Calculated properties

r2SCAN, from the optical spectrum gives TiOF (titanium(III) oxyfluoride) in Pmmn, #59 a Drude plasma frequency of 3.77 eV.